[rev-vdW-DF2] otherwise H-terminated Si(111), band of the Si-Cl stretch of Cl bonded to Si (2 modes per cell) at the reacting site after the step SiH2Cl2(g) → SiH2Cl* + Cl* (at two neighbouring top atoms (bare Si and bare Si)), 1.2 nm² surface cell (remark: the product may have lower forms): bond length averaged over the stretching bonds = 2.093 Å
[rev-vdW-DF2] hydroxylated α-cristobalite SiO₂(101) (single silanols, 4.9 OH/nm²), band of the antisymmetric Si-O stretch of O bonded to two Si (one mode per cell) at the reacting site before the step O-SiMe3* + AlMe3 → O-AlMe2* + SiMe4 (earlier: SiMe3(NMe2) binds at O-H and loses NMe2 as HNMe2), 1.6 nm² surface cell: bond length averaged over the stretching bonds = 1.640 Å
[r2SCAN+rVV10] a-InGaZnO₄ with 6.9 surface OH sites per nm², band of the In-O stretch of OH bonded to In and Zn (mixed with the Al-O stretch of O bonded to Al, Ga and In; Ga-O stretch of O bonded to Al, Ga and In; 2 modes per cell) at the reacting site after the step O-H* + O-AlMe2* → (O)2AlMe* + CH4 (earlier: AlMe3 monomer binds at O-H and loses Me as CH4), 1.2 nm² surface cell (remark: one small patch, and a learned potential made the glass; the product may have lower forms): bond length averaged over the stretching bonds = 2.079 Å
[DFT-PBEsol] a-Si₃N₄ with NH₂ and NH surface densities of 4.3 and 4.3 nm⁻², band of the antisymmetric Si-C stretch of CH3 bonded to Si (mixed with the rock of CH3 bonded to Si; the lower in wavenumber of 2 such; 2 modes per cell) at the reacting site after the step N-H* + SiMe3(NMe2) → N-SiMe3* + HNMe2, 1.2 nm² surface cell (remark: one small patch, and a learned potential made the glass; the product may have lower forms): bond length averaged over the stretching bonds = 1.878 Å